DFT results

Mg solutes at the symmetric Σ11 (113)[1-10] tilt boundary in fcc Ir, substituting for Ir, 1.17 solute atoms per nm² / PBEsol + Landauer transport (remark: the same calculation in r2SCAN missed its lab check on pure metals' clean boundaries; may not be converged) / solute-induced increase in specific grain boundary resistance 0.093 fΩ m² / specific resistance 0.372 fΩ m² / mean electron reflection probability 43.3 % / Landauer G/A 1.164 ×10¹⁵ S/m²